unsupported (011) nanosheet comprising 8 cationic layers of m-Hf$_{0.5}$Zr$_{0.5}$O$_2$ (P21/c), alternating Hf and Zr planes, 3 NH$_3$ adsorbed per 38 Å² cell on each surface
functional: r2SCAN+rVV10
remark: not checked against measurements
in-plane surface stress τ in the direction of the 5.11 Å cell vector (positive in tension): -0.95 N/m
surface stress σ$_s$ perpendicular to the 5.11 Å cell vector (negative if compressive): 0.88 N/m
magnitude of the surface stress f$_{xy}$ (x along the 5.11 Å cell edge): 0.37 N/m